Simulation summary

r2SCAN gives S on P's site next to interstitial H in zinc-blende GaP [F-43m] (charge 0, C3v symmetry, local vibrational mode: the 2nd highest of 3 found about its light atoms, a bend or wag of H across its bond to Ga, 2-fold degenerate) a proportion of the vibrational mode's kinetic energy localised on the hydrogen of the defect of 0.98.